DFT results

We ran PBEsol ΔSCF on r²SCAN+rVV10 geometries on a surface Si atom (bonded to H and 2 Si, and to C of the adsorbate; 1.5 Å below the adsorbate-free surface's top heavy atom) beside reacted hexafluorobutadiene (split into C4F5 (on Si) and F (on Si)) on (2×1)-reconstructed Si(100) surface with one Si–OH and one Si–H per dimer, all Si–OH on the same side of the row (surface concentration Γ = 0.85 nm⁻²) (remark: its lab check passed, but had no case like this; other products may be lower) and found that its Si 2p3/2 binding energy (referenced to the vacuum level of the adsorbate-free surface, calibrated to one measured line) is 104.24 eV and its Si 2p3/2 core-level shift with respect to the substrate line is 0.53 eV.